Q: What does r²SCAN give for ordered Y₃In₀.₅Al₀.₅ (P4/mmm, #123)?
A: The plasma energy is 2.59 eV, the rms Fermi velocity ⟨v_F²⟩^(1/2) is 3.28 ×10⁵ m/s, the product of electrical resistivity ρ and carrier mean free path λ is 26.5 ×10⁻¹⁶ Ω m², the smallest principal plasma frequency is 2.58 eV, the maximum Drude plasma frequency is 2.60 eV and the resistivity × MFP along the best axis is 26.0 ×10⁻¹⁶ Ω m².